Task: estimate the r2SCAN result for the (100) surface of Hf2NiSi2 [P4/mbm] (12.3 Å film).
Answer: computed energy gap 0.00 eV

Q: What does HSE06 give for an As_Si center in wurtzite-derived beryllium silicon nitride (1 in 8)?
A: The computed largest gap near E_F is 3.288 eV, the computed electronic gap between occupied and empty levels is 1.537 eV, the total magnetization of the cell is 1 μ_B and the highest spin magnetic moment among all atomic sites is 0.221 μ_B.

Task: estimate the r2SCAN result for a sheet of MnSnSe4 [P2/m] (2 layers) (remark: doubtful).
Answer: work function 5.86 eV

Task: estimate the HSE06 result for a (110)-oriented NbRhAu surface [I4mm] (9.5 Å film).
Answer: electronic DOS in a window of about ±0.2 eV centered on the Fermi energy 0.377 states/eV per atom

Task: estimate the PBEsol result for a P_O center (site 5 of 5) in Lu2Si2O7 (lutetium pyrosilicate) [P2_1/m] (1 in 28).
Answer: total magnetization of the cell 1 μ_B and highest spin magnetic moment among all atomic sites 0.333 μ_B

Q: What does HSE06 give for vanadium at the Ta position in Ta2Pd3 [I4/mmm] (1 in 10)?
A: The electronic DOS in a window of about ±0.4 eV centered on the Fermi energy is 0.541 states/eV per atom.

Q: What does HSE06 give for a (110)-oriented Hf2Pd3Ag surface [P4mm] (4.8 Å film) (remark: doubtful)?
A: The work function is 4.02 eV.

Task: estimate the PBEsol+SOC result for a (100)-oriented TaRh surface [Pmma] (20.4 Å film).
Answer: computed energy gap 0.00 eV
As measured, bulk TaRh (phase not stated) has a band gap of 0 eV (a metal, no gap).